formula; space group; case; functional; remark; substitution energy [eV]
Y2RuNi3Si4; P-4m2; Ag substituting for Ni (4-fold site), 1 in 12; r2SCAN+rVV10; -; 1.44
Ba3 O9 W2; R-3c; scandium substitutional on barium (ScBa), 1 in 6; r2SCAN; -; 2.56
Cr3Si-type Nb3Pt; -; magnesium substitutional on platinum (MgPt), 1 in 8; SCAN+rVV10; doubtful: it includes the strain energy of another functional's geometry; 2.97
As3 B7 P2 Sb2; R3m; nickel substitutional on boron (NiB) (next to 1 As and 3 P), 1 in 28; LDA; doubtful: it includes the strain energy of another functional's geometry; 1.08
MgLu2TiO6; P21/c; Fe substituting for Ti, 1 in 4; r2SCAN+rVV10; -; 6.08
TaRuPd2; P4/mmm; Mn substituting for Ru, 1 in 8; PBEsol; -; 0.26
Ge7Si7C2; P1; Co substituting for Si (site 2 of 7), 1 in 14; rev-vdW-DF2; doubtful: it includes the strain energy of another functional's geometry; 0.57
Cd6 Mg1 Se3 Te4; R3m; bismuth substitutional on cadmium (BiCd) (site 5 of 6), 1 in 18; HSE06; -; 2.06
molybdenum trioxide-II; P21/m; zirconium substitutional on molybdenum (ZrMo), 1 in 8; rVV10; -; 0.41
Mg1 Y3 Zn4; R-3m; manganese substitutional on magnesium (MnMg), 1 in 4; PET-OMat-S (machine-learned potential); -; 1.13
ordered Sc0.2Al0.8N; I-4m2; erbium substitutional on scandium (ErSc), 1 in 5; MS0; doubtful: it includes the strain energy of another functional's geometry; 0.35
Ge3 Ti5; P-31m; indium substitutional on germanium (InGe), 1 in 18; LDA; doubtful: it includes the strain energy of another functional's geometry; 2.03
In9 Mg2 Sr3; C2/m; germanium substitutional on indium (GeIn) (8-fold site), 1 in 18; rev-vdW-DF2; doubtful: it includes the strain energy of another functional's geometry; 0.21
rutile ruthenium dioxide; -; nitrogen substitutional on oxygen (NO), 1 in 16; r2SCAN; -; 2.56
Bi3 Ca5 O1; Fmmm; tungsten substitutional on bismuth (WBi) (9-fold site), 1 in 12; PBEsol; -; 7.03
FeSi2; Cmce; Pb substituting for Fe (site 1 of 2), 1 in 8; LDA; doubtful: it includes the strain energy of another functional's geometry; 7.03
ordered Ge0.75Si0.25; C2; aluminum substitutional on silicon (AlSi) (next to 3 Ge and 1 Si), 1 in 6; optB88-vdW; doubtful: it includes the strain energy of another functional's geometry; 0.10
D019 Ni3In; -; lead substitutional on indium (PbIn), 1 in 6; r2SCAN+rVV10; -; 0.87
Al3 Au7 La2; P2/m; lead substitutional on aluminum (PbAl) (next to 2 Al and 6 Au), 1 in 6; r2SCAN+SOC; -; 1.00
monoclinic ferric arsenate; P21/c; cobalt substitutional on iron (CoFe), 1 in 8; PBEsol; not the ground state; 1.49
Au4 Ba3 Cu2; C2/m; iron substitutional on copper (FeCu), 1 in 6; PET-OMat-S (machine-learned potential); -; 1.39
Au1 Ca1 La1 Sn1; F-43m; lead substitutional on tin (PbSn), 1 in 8; r2SCAN; -; 0.13
cadmium indate; I41/amd; nickel substitutional on cadmium (NiCd), 1 in 4; HSE06; doubtful: it includes the strain energy of another functional's geometry; 0.65
Cu1 La1 O2; P63/mmc; cobalt substitutional on copper (CoCu), 1 in 8; r2SCAN; -; 0.38